Simulation summary

the (100) monoclinic Ir<sub>3</sub>Zn<sub>7</sub> surface (#12) (13.3 Å thick layer) was studied in r²SCAN+SOC, where its calculated band gap E<sub>g</sub> equals 0.00 eV.